[MN12-SX] C4H5N3O2 in #1, at 2 GPa: computed band gap = 3.24 eV